Computed values

Formula & Case & Functional & Remark & Result \\
\hline
Ge(111):H & reaction GaCl3(g) + H* → GaCl2* + HCl(g) (exchange with a surface group; the two bonds swap partners) at a surface Ge atom, surface cell area 1.25 nm² & ωB97M-V//r2SCAN+rVV10 & not checked against measurements & adsorption energy prior to reaction, negative for binding -0.61 eV; reaction energy ΔE, separated reactants → separated products 0.03 eV; E_rxn with the gaseous product still adsorbed, relative to the separated reactants -0.27 eV; ΔE_des of the gaseous product 0.29 eV \\
β-Si3N4(0001) (NH2: 6.0/nm², NH: 6.0/nm²) & reaction N-H* + AlMeCl2 → N-AlCl2* + CH4 (first ligand exchange), 1.50 nm² surface cell & HSE06-D3(BJ)//r2SCAN+rVV10 with a CCSD(T) cluster correction & not checked against measurements & adsorption energy prior to reaction (negative values indicate binding) -2.20 eV; overall reaction energy ΔE (isolated reactants → isolated products) -1.48 eV; net energy change for adsorption plus surface reaction, starting from separated reactants and excluding product desorption -1.64 eV; energy required to desorb the gaseous product 0.16 eV \\
AlN(0001), with three F for every four top Al atoms & ligand transfer F* + Hacac → acac* + HF, which hands acac to a top Al atom (originally bonded to 3 N and 3 F), 1.33 nm² cell & RPBE//r2SCAN+rVV10 & not checked against measurements; the polar slab has an unscreened field & pre-reaction adsorption energy, negative for a bound state -1.90 eV; energy change from the separated reactants to the products as adsorbed, desorption not included -1.83 eV; energy of the separated products relative to the separated reactants, in the most stable surface configuration found -1.07 eV \\
chlorinated α-Al2O3(0001), with 5.1 terminal Cl and 5.1 bridging OH per nm² & reaction O-H* + Ta(NMe2)5 → O-Ta(NMe2)4* + HNMe2 (first ligand exchange), surface cell area 1.37 nm² & ωB97M-V//r2SCAN+rVV10 & not checked against measurements & adsorption energy prior to reaction, negative for binding -0.63 eV; reaction energy ΔE, separated reactants → separated products, at the most favorable site found 0.31 eV \\
otherwise H-covered GaN(0001) & reaction NH3(g) + CH3* → NH2* + CH4(g) (exchange with a surface group; the molecule's H atom bonds to the surface group's C atom, and the rest of the molecule stays on the surface) at a surface Al atom next to Ga, H on three top atoms in four, a neighbouring Ga bears H, 1.05 nm² cell & RPBE//r2SCAN+rVV10 & not checked against measurements & adsorption energy prior to reaction, negative for binding -1.18 eV; reaction energy ΔE, separated reactants → separated products -0.96 eV; E_rxn with the gaseous product still adsorbed, relative to the separated reactants -0.77 eV; ΔE_des of the gaseous product -0.19 eV \\
low-cristobalite SiO2(101) carrying 4.9 single (Q³) SiOH groups per 100 Å² & reaction O-Zr(C5H5)(NMe2)2* + H2O2 → O-Zr(C5H5)(NMe2)(OOH)* + HNMe2 (co-reactant's ligand exchange; following O-H* + ZrCp(NMe2)3 → O-Zr(C5H5)(NMe2)2* + HNMe2; the grafted Zr is bonded to one O of the surface), 1.63 nm² surface cell & r2SCAN+rVV10 & not checked against measurements & adsorption energy prior to reaction (negative values indicate binding) -0.54 eV; overall reaction energy ΔE (isolated reactants → isolated products) -0.71 eV; ΔE_rxn (separated reactants → separated products, best site found) -1.00 eV; net energy change for adsorption plus surface reaction, starting from separated reactants and excluding product desorption -1.42 eV; energy required to desorb the gaseous product 0.71 eV \\
clean InN(0001)-2×2 with In adatoms & reaction NH2N(CH3)2(g) → NH2* + N(CH3)2* (dissociative adsorption; NH2 goes to the In rest atom and N(CH3)2 to the In adatom) at an adatom and the nearest rest atom (bare In and bare In), 1.30 nm² cell & rev-vdW-DF2//r2SCAN+rVV10 & not checked against measurements; its electronic state is in doubt; the surface has already gained unpaired spins & adsorption energy prior to reaction, negative for binding -1.34 eV \\
clean GaAs(001)-c(4×4)β surface & reaction CCl4(g) → CCl3* + Cl* (dissociative adsorption) at the two atoms of one dimer (bare As and bare As), middle dimer in its block, cell area 1.28 nm² & rev-vdW-DF2//r2SCAN+rVV10 & not checked against measurements & adsorption energy prior to reaction, negative for binding -0.38 eV; E_rxn (product vs. separated reactants) -0.18 eV \\
Si(100)-(2×1), with one Cl on each dimer atom & etch step (*Ge)(*Si)(*SiCl)SiCl + Cl(g) → (*Ge)(*SiCl)SiCl2 + *Si• (Cl• breaking the Si-Si back bond; Ge in place of one of the site's Si neighbours), 1.18 nm² cell & HSE06-D3(BJ)//r2SCAN+rVV10 with a CCSD(T) cluster correction & not checked against measurements; without the halogen atom's spin-orbit coupling & pre-reaction adsorption energy, negative for a bound state -0.07 eV; product energy with respect to the separated reactants -1.18 eV \\
clean (111)A surface of InP with 2×2 reconstruction & reaction PH2C(CH3)3(g) → PHC(CH3)3* + H* (dissociative adsorption; PHC(CH3)3 goes to the In atom and H to the P atom) at two bonded surface atoms (bare In and bare P), surface cell area 1.80 nm² & HSE06-D3(BJ)//r2SCAN+rVV10 & not checked against measurements & adsorption energy prior to reaction, negative for binding -0.98 eV; E_rxn (product vs. separated reactants) -0.86 eV \\
hydroxylated hexagonal La2O3(0001), with 10.0 OH per nm² & reaction O-H* + AlEt3 → O-AlEt2* + C2H6 (first ligand exchange), 1.20 nm² cell & ωB97M-V//r2SCAN+rVV10 & not checked against measurements & adsorption energy prior to reaction, negative for binding -2.46 eV; reaction energy ΔE, separated reactants → separated products -3.42 eV; reaction energy ΔE, separated reactants → separated products, at the most favorable site found -3.50 eV; E_rxn with the gaseous product still adsorbed, relative to the separated reactants -3.77 eV; ΔE_des of the gaseous product 0.35 eV \\
adsorbate-free MgO(100) & reaction WF6 → WF5* + F* (dissociative adsorption), surface cell area 1.41 nm² & ωB97M-V//r2SCAN+rVV10 & not checked against measurements & adsorption energy prior to reaction, negative for binding -2.20 eV; E_rxn (product vs. separated reactants) -3.25 eV; best-site reaction energy, separated reactants to product (best of the sites found) -3.72 eV \\
bare (10-10)-oriented wurtzite ZnO substrate & reaction ZrCp(NMe2)3 → Zr(C5H5)(NMe2)2* + NMe2* (dissociative adsorption), surface cell area 1.34 nm² & rev-vdW-DF2//r2SCAN+rVV10 & not checked against measurements & adsorption energy prior to reaction, negative for binding -2.58 eV; E_rxn (product vs. separated reactants) -2.73 eV; best-site reaction energy, separated reactants to product (best of the sites found) -3.54 eV \\
LaF3(0001) surface & ligand transfer F* + CCl4 → Cl* + CFCl3, which hands Cl to a top La atom (originally bonded to 9 F), surface unit cell of 1.33 nm² & r2SCAN+rVV10 & not checked against measurements & pre-reaction adsorption energy, negative for a bound state -0.56 eV \\
otherwise hydrogen-covered (0001) face of 4H-SiC with bilayer steps & reaction B(CH3)3(g) → B(CH3)2* + CH3* (dissociative adsorption; B(CH3)2 goes to the C atom and CH3 to the Si atom) at an atom of a step's edge and the lower terrace's nearest (bare C and bare Si), surface cell area 2.62 nm² & r2SCAN+rVV10 & not checked against measurements & adsorption energy prior to reaction, negative for binding -0.33 eV; E_rxn (product vs. separated reactants) -2.72 eV \\
clean InAs(001)-(2×4)β2 & reaction Ga(C2H5)3(g) → Ga(C2H5)2* + C2H5* (dissociative adsorption; Ga(C2H5)2 goes to the As atom and C2H5 to the In atom) at a threefold atom at the trench's edge and the dimer atom that it bears (bare In and bare As), surface cell area 2.96 nm² & RPBE//r2SCAN+rVV10 & not checked against measurements & adsorption energy prior to reaction, negative for binding 0.39 eV; E_rxn (product vs. separated reactants) -0.11 eV \\
In0.5Ga0.5P (001) 2x2 with H surface termination & reaction Zn(C2H5)2(g) + H* → ZnC2H5* + C2H6(g) (exchange with a surface group; the molecule's C atom bonds to the surface group's H atom, and the rest of the molecule stays on the surface) at a surface P atom, one H on every surface dimer, 1.28 nm² simulation cell & rev-vdW-DF2//r2SCAN+rVV10 & not checked against measurements; one random arrangement of the alloy & adsorption energy prior to reaction (negative values indicate binding) -0.63 eV; overall reaction energy ΔE (isolated reactants → isolated products) -1.10 eV; net energy change for adsorption plus surface reaction, starting from separated reactants and excluding product desorption -1.31 eV; energy required to desorb the gaseous product 0.21 eV \\
bare zinc-blende ZnS(110) & etch step CCl4(g) → CCl3 (near the surface, with no covalent bond to it) + Cl (on 1 Zn), where the CCl3 is held as a cation (CCl4 breaking its C-Cl bond), 1.22 nm² cell & RPBE//r2SCAN+rVV10 & not checked against measurements & pre-reaction adsorption energy, negative for a bound state 0.41 eV; product energy with respect to the separated reactants 1.31 eV \\
otherwise unpassivated GaSb(110) surface & reaction H2(g) + CH3* → H* + CH4(g) (exchange with a surface group; the molecule's H atom bonds to the surface group's C atom, and the rest of the molecule stays on the surface) at a surface Ga atom, H on an adjacent Sb, 1.58 nm² surface cell & ωB97M-V//r2SCAN+rVV10 & not checked against measurements & adsorption energy prior to reaction, negative for binding -0.12 eV; reaction energy ΔE, separated reactants → separated products -0.03 eV; reaction energy ΔE, separated reactants → separated products, at the most favorable site found -0.34 eV; E_rxn with the gaseous product still adsorbed, relative to the separated reactants -0.27 eV; ΔE_des of the gaseous product 0.24 eV \\
otherwise unpassivated GaN(10-10) surface & reaction NH3(g) + CH3* → NH2* + CH4(g) (exchange with a surface group; the molecule's H atom bonds to the surface group's C atom, and the rest of the molecule stays on the surface) at a surface In atom next to N, H on an adjacent N, 1.32 nm² surface cell & r2SCAN+rVV10 & not checked against measurements & adsorption energy prior to reaction, negative for binding -1.64 eV; reaction energy ΔE, separated reactants → separated products -0.71 eV; E_rxn with the gaseous product still adsorbed, relative to the separated reactants -0.99 eV; ΔE_des of the gaseous product 0.28 eV \\
clean GaN(10-10) but for one Sc atom in the closest like top site not directly bonded to the site & reaction NH3(g) + CH3* → NH2* + CH4(g) (exchange with a surface group; the molecule's H atom bonds to the surface group's C atom, and the rest of the molecule stays on the surface) at a surface Ga atom, H on an adjacent N, 1.32 nm² surface cell & rev-vdW-DF2//r2SCAN+rVV10 & not checked against measurements & adsorption energy prior to reaction, negative for binding -1.46 eV; reaction energy ΔE, separated reactants → separated products -1.10 eV; E_rxn with the gaseous product still adsorbed, relative to the separated reactants -1.40 eV; ΔE_des of the gaseous product 0.30 eV \\
Si0.5Ge0.5(100)-(2×1) with one Cl per dimer atom & etch step Cl2(g) → Cl (held as an anion, near the surface but with no covalent bond to it) + Cl (on its neighbour Si and a further Ge), with the surface's Si-Ge parted (the first reaction of Cl2 near the Si-Si back bond of (*Ge)(*Si)SiCl2; once the site has reacted with 1 Cl2), surface unit cell of 1.22 nm² & rev-vdW-DF2//r2SCAN+rVV10 & not checked against measurements; includes the strain of a crowded layer; one random arrangement of the alloy & pre-reaction adsorption energy, negative for a bound state -0.19 eV; product energy with respect to the separated reactants 0.21 eV \\
β-ZrF4(100) with one ZrF4 adunit & ligand transfer F* + AlCl(CH3)2 → Cl* + AlF(CH3)2, which hands Cl to the added Zr atom (originally bonded to 6 F; already with 1 Cl in place of as many F), surface unit cell of 1.54 nm² & ωB97M-V//r2SCAN+rVV10 & not checked against measurements & pre-reaction adsorption energy, negative for a bound state -1.58 eV; overall reaction energy, separated reactants to separated products 0.30 eV; energy change from the separated reactants to the products as adsorbed, desorption not included -1.38 eV; energy change on desorption of the gaseous product 1.68 eV; energy of the separated products relative to the separated reactants, in the most stable surface configuration found 0.09 eV \\
(01-12) face of α-AlF3 after addition of one AlF3 formula unit & ligand transfer F* + AlCl(CH3)2 → CH3* + AlFCl(CH3), which hands CH3 to the added Al atom (originally bonded to 5 F; already with 1 CH3 in place of as many F), surface unit cell of 1.92 nm² & r2SCAN+rVV10 & not checked against measurements & pre-reaction adsorption energy, negative for a bound state -2.26 eV; overall reaction energy, separated reactants to separated products 0.50 eV; energy change from the separated reactants to the products as adsorbed, desorption not included -2.54 eV; energy change on desorption of the gaseous product 3.03 eV \\